otherwise H-terminated Si(001)-(2×1), reaction Br* + H* → HBr(g) (recombinative desorption) at the two atoms of one dimer (Si-Br and Si-H), periodic surface cell, 2.36 nm² by r²SCAN+rVV10 => zero-point correction to the activation barrier -0.09 eV, ZPE correction to the reaction energy, with separated products as the final state -0.09 eV
amorphous SiO₂ (4.1 OH/nm²), etch step (*O)3Si(OH) + HF(g) + NH3(g) → (*O)3SiF + H2O(g) + NH3(g) (HF replacing OH, with NH3 as the proton's relay), initial Si site coordination: 4 O at 1.60/1.63/1.64/1.64 Å, A_cell = 1.45 nm² by r²SCAN+rVV10 (remark: one patch of a glass that a learned potential made; one site of one small amorphous model; the surface is metastable, as it has a lower form) => ZPE(TS) − ZPE(adsorbed state) -0.01 eV, ZPE correction to the transition-state energy (vs. separated reactants) 0.17 eV, zero-point correction to the co-adsorption energy of both molecules before reaction 0.18 eV, ZPVE correction to ΔE_rxn (separated products relative to separated reactants) 0.02 eV
otherwise H-terminated Si(001)-(2×1), reaction SnH4(g) → SnH3* + H* (dissociative adsorption; SnH3 goes to the Ge atom and H to the Si atom) at the two atoms of one dimer (bare Si and bare Ge), periodic surface cell, 2.36 nm² by r²SCAN+rVV10 => change in activation energy on including ZPE, with the adsorbed state as the initial state -0.01 eV, ZPE correction to the transition state energy, referenced to the separated reactants 0.04 eV, zero-point energy correction to the adsorption energy before reaction 0.05 eV, ZPE(product) − ZPE(separated reactants) 0.07 eV